Calculated properties

β-Si3N4(10-10), surface coverage 4.5 NH2 nm⁻² and 4.5 NH nm⁻², reaction N-H* + Hf(NMe2)4 → N-Hf(NMe2)3* + HNMe2 (first ligand exchange), surface supercell of 1.32 nm²
functional: HSE06-D3(BJ)//r2SCAN+rVV10
remark: r2SCAN+rVV10 missed its lab check on barriers
activation energy from the adsorbed state: 0.26 eV
transition-state energy relative to the separated reactants: -0.91 eV
reverse activation energy from the adsorbed products: 0.81 eV
energetic span δE, max(E_j − E_i) with state j after state i, desorption included: 0.80 eV

bixbyite indium sesquioxide (space group Ia-3, #206), (V(O) + Mg(In)) complex, most favourable atomic arrangement for each defect charge
functional: DFT-HSE06
remark: its two charges lie on unlike sites or axes; not checked against measurements
(2+/+) double donor level above the valence band: 0.18 eV
∂(ε(+2/+1) − E_VBM)/∂P: -5 meV/GPa
∂(E_CBM − ε(+2/+1))/∂P: 42 meV/GPa

sinoite (disilicon dinitride oxide), Cu(Si) defect, charge +1, spin 2, about C1 symmetry, nucleus: Si with 1 O at 1.61 Å and 3 N at 1.70 to 1.76 Å, 3.0 Å from the atom with the most spin
functional: r2SCAN on HSE06 geometries
Voronoi spin population of the atom: -0.003 electrons

gaseous MoO(NH2), name: amidooxomolybdenum
functional: B2GP-PLYP-D3(BJ)//ωB97X-D3(BJ)
remark: not checked against measurements
IP_vert: 7.58 eV
IP_ad: 7.52 eV

CCHCHCHO* dissociation to CCHCCHO* + H* at the (321) surface of molybdenum
functional: harmonic transition-state theory on r2SCAN+rVV10//rev-vdW-DF2
remark: the same calculation in rev-vdW-DF2 missed its lab check on barriers
log10 of the rate constant of the forward reaction in s⁻¹ at 200 °C: 7.8
log10 of the rate constant of the forward reaction in s⁻¹ at 300 °C: 8.8
log10 of the rate constant of the forward reaction in s⁻¹ at 400 °C: 9.5
common logarithm of the rate constant of the back reaction in s⁻¹ per site, at 300 °C and unit coverages: 3.8

interstitial O2 in amorphous In-Ga-O (In:Ga = 1:2), charge -2, as a peroxide ion, with O bonded to Ga at 1.97 Å, Ga at 2.22 Å, and O bonded to Ga at 2.05 Å, In at 2.35 Å
functional: DFT-r2SCAN
remark: a learned potential made the glass
distance between the two bonded oxygen atoms: 1.463 angstrom
highest harmonic wavenumber of the defect with the host atoms frozen: 907 cm-1
⟨q_Bader⟩ of those O atoms: -0.72 e

aqueous cleavage of the Al-O bond of Al(OH)2(H2O)-OSi(OH)3 (a cluster model of a silicate of Al) by acetic acid, 1 M etchant, 3 more waters treated explicitly, bond from the metal to the incoming group forms first
functional: r2SCAN-D4/SMD//B3LYP-D4
remark: this method missed its lab check; includes the metal's uptake of water; the metal may hold too few waters; forms with a further bridge, which can be much lower, were left out
Gibbs free energy of the reactant complex relative to the separated reactants at 25 °C: -26.7 kJ/mol
ΔG_TS1 relative to the sum of the isolated reactants (Al–O bond making, T = 25 °C): -16.3 kJ/mol
Gibbs free energy of the first intermediate (bond intact, new non-water ligand on the metal) relative to the separated reactants at 25 °C: -29.1 kJ/mol
Gibbs free energy of the second transition state (H transfer) relative to the separated reactants at 25 °C: -17.3 kJ/mol
G(INT2) − G(separated reactants) at 25 °C (bond intact, new non-aqua ligand on the metal): -13.9 kJ/mol
G(TS3, Al-O breaking) − ΣG(isolated reactants) at 25 °C: 7.6 kJ/mol

Ni-doped monoclinic ZrO2 (P21/c) with Ni on 3.12% of cation sites and charge-compensating vacancies on 1.56% of O sites, no applied stress, one SQS realization with cell contents Zr31NiO63
functional: HSE06 on r2SCAN+rVV10 geometries
remark: not checked against measurements
highest occupied state relative to that of the ferroelectric Pca2_1 phase (anion alignment): 0.05 eV
ΔE_C relative to the polar Pca21 phase (aligned at the anions): 0.07 eV

tetragonal lead titanium oxide (space group P4mm, #99), Zn(Pb) defect
functional: r2SCAN with HSE06 band edges
highest thermodynamically stable charge state: 1 e
lowest stable charge state q: 0.00 e

ferroelectric Pca2_1 ZrO2(001) film sandwiched between Ru(0001) electrodes under short-circuit conditions, monodomain layer 8 cation planes thick, abrupt junctions, hcp Ru strained to be commensurate with it, P taken as the difference from cubic fluorite
functional: PBEsol on r2SCAN+rVV10 geometries
remark: the same calculation in HSE06 missed its lab check; the electrode is strained by up to 5.5%
electron barrier Φ_e at the interface with negative bound polarization charge: 1.71 eV
electron injection barrier at the electrode to which the polarization points: 1.88 eV
depth of the valence-band maximum below the electrode Fermi level (P away from the interface): 2.14 eV
Schottky barrier for holes Φ_Bp (P toward the contact): 1.97 eV

adsorbate-free W(110), adsorbed product of the step W(CO)6 → W(CO)5* + CO*, adsorbate coverage of 0.88 per nm²
functional: r2SCAN on r2SCAN+rVV10 geometries
remark: the product may have lower forms
Φ_(surface+adsorbate): 5.22 eV

amorphous GeO2, reaction Ge-O + H2O → Ge-OH + H-O of one molecule with one Ge-O bond, at one 1.76 Å bond picked as typical, with the attacked Ge bonded to 4 O, and the leaving O to 2 Ge at an angle of 126° to the bond
functional: r2SCAN+rVV10
remark: this method missed its lab check on reaction energies; a learned potential made the glass; other bonds change too
free energy change of the reaction at 25 °C with every gaseous species at 1 bar: 0.50 eV
free energy change of the reaction at 400 °C with every gaseous species at 1 bar: 1.11 eV
free energy change of the reaction at 900 °C with every gaseous species at 1 bar: 1.87 eV

amorphous indium gallium oxide with an atomic In:Ga ratio of 1:1, O atom (bonded to 3 In and 1 Ga; 3.90 Å from the defect) at an O vacancy holding two H (charge 0; as two H on metals; the missing O was bonded to 1 In and 2 Ga; nearest metals Ga at 1.9 Å, Ga at 2.0 Å, In at 2.2 Å, In at 3.2 Å and Ga at 3.2 Å)
functional: DFT-r2SCAN
remark: not checked against measurements; a learned potential made the glass; with the core hole its sign may differ
O 1s binding energy shift in the initial-state approximation, relative to the O mean in the pristine film: 0.14 eV
ΔE_B(O 1s, initial state) with respect to the same site in the defect-free cell: -0.02 eV

zircon-type ZrSiO4, V(Zr) defect, most favourable atomic arrangement for each defect charge
functional: DFT-HSE06
remark: a doubtful state; an unsure charge correction; not checked against measurements
V_rel (q = -4, E_F = VBM): 14.3 Å³
relaxation volume in charge state -4 with the Fermi level at the conduction band minimum: -3.3 Å³

tungsten silicide (WSi2) (space group I4/mmm, #139), self-supporting film (orientation (101), thickness 1.78 nm), slab of 18 atomic planes cleaved to leave Si 0.99 Å above the underlying W plane on each face, conduction along [010] at 300 K
functional: PBEsol + non-self-consistent spin-orbit coupling on rescaled r2SCAN geometries
remark: not checked against measurements
ballistic electrical conductance per unit transverse length: 8.86 G₀/nm
Sharvin conductance per unit area: 0.386 ×10¹⁵ S/m²
ballistic conductance per unit area normalised by its bulk value: 2.94
fraction of bulk conductivity at the same constant scattering time: 1.62

wurtzite AlN with O on 6.25% of the anion sites and compensating vacancies on 2.08% of the cation sites, (0001) film at -1% biaxial strain, Al47N45O3 cell
functional: r2SCAN+rVV10
remark: not checked against measurements
piezoelectrically stiffened longitudinal sound velocity along the c axis: 11.22 km s⁻¹

gaseous B(CH2Ph)Cl2, name: (benzyl)dichloroborane
functional: r2SCAN-D4//ωB97X-D3(BJ)
remark: this method's mean absolute error is over its lab check's limit
IP_vert: 8.71 eV

3C-carborundum (space group F-43m, #216), Sr(C) defect, defect charge of +4
functional: DFT-PBEsol
remark: from a small supercell, whose images affect the defect strongly; rough, as an atom is too loosely held to be harmonic
stretching force constant between strontium and each of its 4 nearest silicon atoms: 7.3 eV/Å²

a-InGaZnO4 (low density, 5.53 g/cc), O atom (bonded to 3 In at 2.09 to 2.16 Å), pristine structure from quench run 3
functional: HSE06 on r2SCAN geometries
remark: such values missed their lab check; a learned potential made the glass
¹⁷O C_Q: 3.30 MHz

C adlayer on the mixed Ni/Si-terminated NiSi(111) surface, A = 1.16 nm²
functional: r2SCAN+rVV10//rev-vdW-DF2
remark: not checked against measurements; the surface itself rearranges; at best metastable in rev-vdW-DF2
mean energy of formation per adsorbate from CH4(g) and H2(g) at 13.0 per nm²: 2.47 eV

bare Cu(111) substrate, ordered monolayer of the thiol C8H18S (R-SH → RS* + ½ H2, R = octyl), surface density 3.64 molecules per nm², 1 in each cell
functional: optB88-vdW on rev-vdW-DF2 geometries
remark: this kind of calculation missed its lab check; without the metal adatoms that real thiolates bind; such changes were mostly too negative; noisy by about 0.05 eV
coating-induced work function change: -1.05 eV

freestanding HfO2 membrane with (112) faces and 8 cation layers, derived from the tetragonal P42/nmc polymorph, 5 adsorbed H2O per face per 36 Å² surface unit cell, indices based on a 3.6 × 3.6 × 5.2 Å unit cell
functional: LDA on r2SCAN+rVV10 geometries
remark: not checked against measurements; the film left that phase as it relaxed, and what it became depends on the search
surface excess energy per unit area relative to the parent crystal and gaseous H2O at 0 K, averaged over both sides: -1.865 J/m^2
E_form from bulk monoclinic P21/c and free molecular H2O at 0 K: -414.6 meV per cation

a-InGaZnO (In:Ga:Zn = 1:3:6), O atom (bonded to 2 Ga and 2 Zn at 1.85 to 2.28 Å), pristine structure from quench run 1
functional: DFT-r2SCAN
remark: such values missed their lab check; a learned potential made the glass
¹⁷O C_Q: 4.01 MHz
η_Q: 0.66

Ir2Lu3Ge3 (space group Cmcm, #63), r2SCAN-relaxed structure, a < b < c
functional: HSE06 + Boltzmann transport with a constant relaxation time
remark: the same calculation in r2SCAN missed its lab check on Hall coefficients for a constant mean free path; the mean Hall coefficient's sign depends on the scattering that is assumed; so anisotropic that a polycrystal's value can lie far from the mean
low-field ordinary Hall constant at 295 K for a field applied along the a direction (positive if hole-like): -2.73 ×10⁻¹⁰ m³/C
ordinary Hall coefficient R_0 at 295 K in a weak field parallel to b (negative for electron-like carriers): 3.62 ×10⁻¹⁰ m³/C
ordinary Hall coefficient R_0 in the low-field limit (T = 295 K, H ∥ c, negative for electrons): 6.98 ×10⁻¹⁰ m³/C
orientation-averaged normal Hall coefficient at 295 K (low field, negative for n-type conduction): 2.62 ×10⁻¹⁰ m³/C

NaCl-type MgO with 1 Be substituted for Mg per 16 formula units, (001) film clamped to the lattice of VN, space group Cm, pseudocubic axes a ≤ b
functional: PBEsol on r2SCAN+rVV10 geometries
remark: not checked against measurements
⟨Z*_aa⟩ of Mg: 1.94 e
bb component of the Born effective charge tensor averaged over Mg sites: 1.94 e
average Born effective charge of Mg along the c axis: 1.97 e
⟨Z*_aa⟩ of Be: 2.11 e
bb component of the Born effective charge tensor averaged over Be sites: 2.11 e
average Born effective charge of Be along the c axis: 2.02 e

substitutional F at the O site in amorphous Ga2O3, q = +1, fluoride, d(F–Ga) = 1.90 Å, 2.06 Å, 2.09 Å
functional: DFT-r2SCAN
remark: a learned potential made the glass
highest harmonic wavenumber of the defect with the host atoms frozen: 486 cm-1
q_Bader of that F: -0.79 e

carbon (C) (space group Fd-3m, #227), Te(C) defect, BTE-RTA, T = 300 K, q = +2, n_def = 1e20 cm⁻³, carrier-phonon scattering not included
functional: PBEsol (partly with r2SCAN force constants) + T-matrix and Boltzmann transport
remark: the same calculation in r2SCAN missed its lab check on dopants that give free carriers; from a small supercell, whose images affect the defect strongly
50% accumulation frequency of the lattice thermal conductivity: 13 THz
phonon mean-free-path threshold below which 50% of heat conduction occurs: 110 nm

antipolar orthorhombic (Pbca) ZrO2 with Sc on 6.25% of the cation sites and compensating vacancies on 1.56% of the O sites, clamped to the polar phase's (111) plane at -2% biaxial strain, in its own lowest orientation, one quasi-random Zr30Sc2O63 cell
functional: HSE06 on r2SCAN+rVV10 geometries
remark: not checked against measurements
calculated electronic band gap (counting any defect levels): 4.89 eV

Al(N(CH3)2)2(MeC(NMe)2)* dissociation to Al(N(CH3)2)(MeC(NMe)2)* + N(CH3)2* on Al/Sc-terminated Al3Sc(111), Me-amd: N,N'-dimethylacetamidinate
functional: RPBE//rev-vdW-DF2
remark: the barrier may be too low, as DFT didn't follow the whole path
activation energy from the adsorbed reactant: 0.51 eV
transition-state energy relative to the gas-phase reactant: 0.57 eV

SiGe (F-43m) with Tl on 6.25% of the Si sites (1.5×10²¹ cm⁻³), ordered alloy, periodic array of neutral dopants, at the undoped r2SCAN lattice, no spin-orbit coupling
functional: DFT-r2SCAN
remark: not checked against measurements
VBM position above E_F: 0.395 eV
depth of the Fermi level below the CBM: 0.953 eV

gaseous Rh(NH2)⁻, doublet, anion of: amidorhodium
functional: ωB97X-D3(BJ)
q_Hirshfeld(Rh): -0.56 e
Hirshfeld charge on the NH2 ligand: -0.44 e
Hirshfeld ρ_s(Rh): 0.98
Hirshfeld spin population on the NH2 ligand: 0.02

polar orthorhombic (Pca21) Hf0.5Zr0.5O2 with La on 6.25% of the cation sites and compensating vacancies on 1.56% of the O sites, (111) film at +1% biaxial strain, one quasi-random Hf15Zr15La2O63 cell, uniform polarization reversal through the tetragonal structure
functional: HSE06 on r2SCAN+rVV10 geometries
remark: the tetragonal structure is no minimum here, so the path may pass by others
calculated electronic band gap (at the transition state): 4.91 eV